Calculations on H in an interstitial position (H_i) in bixbyite indium sesquioxide (space group Ia-3) (charge +1, no free-carrier scattering, 1e20 defects/cm³) with PBEsol (partly with r2SCAN force constants) + T-matrix and Boltzmann transport (remark: the same calculation in r2SCAN missed its lab check on dopants that give free carriers; the defect's scattering is probably a little low) yield a phonon heat conductivity at a temperature of 200 K of 20.3 W m⁻¹ K⁻¹, a phonon heat conductivity at a temperature of 400 K of 8.87 W m⁻¹ K⁻¹ and a phonon heat conductivity at a temperature of 600 K of 5.93 W m⁻¹ K⁻¹. With PBEsol ΔSCF on r2SCAN+rVV10 geometries, we obtain for an N atom (bonded to H, 2 C and Zr) of intact adsorbed Zr(NMe2)4 on Ru(0001)-(1×1)-H with H in all fcc hollows (coverage 0.99 per nm²) (remark: not checked against measurements; partly dissociated, with a bond stretched by over 18%; a bond of the surface opens) a N 1s binding energy shift relative to N bonded to 2 C and Zr in gas-phase Zr(NMe2)4, with the work function of the adsorbate-free surface added of 1.26 eV. With LAK ΔSCF on r2SCAN geometries, we obtain for an O atom (bonded to 3 Hf at 2.08 to 2.23 Å; 2.3 Å from the defect's centre; 3.6 Å into the monoclinic HfO2(010) from the electrode's outer plane) at H on O's site (1.8 Å into the monoclinic HfO2(010) from the electrode's outer plane) in a stack of metal-insulator-metal stack of monoclinic (010) HfO2 with (001) TiN electrodes (remark: atoms' shifts narrowly missed their lab check; one small model of the interface; the stack has a lower, rebuilt form; the shift's zero is unsure by a few tenths of an eV) an O 1s core-level shift relative to the mean binding energy 3 to 5.5 Å from the metal in defect-free monoclinic HfO2(010) of -0.21 eV. Calculations on a Ga atom (bonded to 5 O at 1.87 to 2.19 Å) in a-GaZnO (Ga:Zn = 2:1) (defect-free, quenched sample 1) with r2SCAN with semicore states (remark: such values missed their lab check; a learned potential made the glass) yield a ⁷¹Ga QCC (C_Q) of 8.7 MHz. Calculations on the loss of one Cl atom from adsorbed Al(C2H5)Cl2 to the Al/Ir-terminated IrAl(110) surface, leaving Al(C2H5)Cl* and Cl* with r2SCAN+rVV10//rev-vdW-DF2 (remark: this method puts whole depositions too far uphill) yield a ΔE_rxn (species adsorbed separately) of 0.06 eV. With r2SCAN+rVV10, we obtain for the reaction SnCl2(g) → SnCl2* (addition to dangling bonds; the Sn atom bridges the two sites) at the two atoms of one dimer (bare Ge and bare Ge) on otherwise H-covered Si(001)-2×1 (2.36 nm² cell) (remark: this method missed its lab check on barriers; no saddle was found; the barrier from the intact adsorbed state is unknown) an activation barrier (from the start of the path) of 0.00 eV. With r2SCAN ΔSCF on r2SCAN+rVV10 geometries, we obtain for a C atom (in CO; bonded to O, and to Ir of the surface; one of 2 alike) of reacted Mo(CO)6 (split into C4MoO4 (on Ir) and 2 × CO (on Ir)) on bare (111)-oriented iridium surface (coverage 0.98 per nm²) (remark: not checked against measurements; other products may be lower) a C 1s core-level shift (work function of the adsorbate-free surface added) with respect to C bound to O and Mo in gaseous molybdenum hexacarbonyl of -1.72 eV, an initial-state part of the C 1s shift (relative to C bonded to O and Mo in gaseous hexacarbonylmolybdenum, after adding the adsorbate-free surface's work function) of 0.63 eV and a final-state (screening) part of the C 1s shift (relative to C bonded to O and Mo in gaseous hexacarbonylmolybdenum, after adding the adsorbate-free surface's work function) of -2.35 eV. With a collision-limit estimate on PBE0-D3(BJ) with Lindemann falloff, we obtain for the gas-phase reaction cyclo[C(CCH)CHCHCHCHCH] → cyclo[C(CCH)CHCCHCHCH] + H (remark: not checked against measurements) a log10 of the upper-bound first-order rate constant (s⁻¹) at 300 °C under 100 Pa of N2 of -24.5. Calculations on a Cl atom (bonded to Al) of intact adsorbed AlCl3 on bare amorphous InGaZnO4 substrate (coverage 0.86 per nm²) with r2SCAN ΔSCF on r2SCAN+rVV10 geometries (remark: its lab check passed, but had no case like this; one small patch, and a learned potential made the glass) yield an EB(Cl 2p3/2) (adsorbate-free surface E_vac = 0, calibrated to one experimental line) of 204.30 eV. With r2SCAN+rVV10, we obtain for HfO2 in the monoclinic P21/c phase (clamped to the polar phase's (011) plane at +1% biaxial strain, in its own lowest orientation) a Bader charge of Hf (average) of 2.72 e and a Bader charge of O (average) of -1.36 e. Calculations on the reaction MoF6 → MoF5* + F* at a full inhibitor layer of trimethoxy(propyl)silane (bound by Si(nPr)(OMe)3 → SiC5H13O2* + CH2O* + ½ H2; 2.0 per nm²), less one molecule per cell, on bare W(110) (1.48 nm² cell) with optB88-vdW//r2SCAN+rVV10 (remark: not checked against measurements; from a constrained structure, not a true saddle; other bonds change too; the reference layer relaxed to a lower form) yield an apparent activation energy relative to the separated reactants of -3.57 eV, a transition-state energy relative to the adsorbed state of 0.04 eV and a shift of the transition-state energy by the inhibitor, inhibited less uninhibited surface, each at its best site of -0.87 eV. Calculations on a surface Al atom (bonded to F and 3 O, and to 2 F of the adsorbate; 3.4 Å below the adsorbate-free surface's top heavy atom) beside intact adsorbed SiF4 on a-Al2O3 (7.2 F/nm²) (coverage 0.90 per nm²) with r2SCAN ΔSCF on r2SCAN+rVV10 geometries (remark: its lab check passed, but had no case like this; one small patch, and a learned potential made the glass; the surface is metastable, as it has a lower form; at best metastable, as a reacted form is lower; a bond of the surface opens) yield an Al 2p3/2 relative binding energy (substrate line set to zero) of 0.64 eV, an Al 2p3/2 core-level shift excluding final-state screening, relative to the same line of the substrate of 0.42 eV and a final-state component of the Al 2p3/2 CLS (referenced to the substrate line) of 0.22 eV.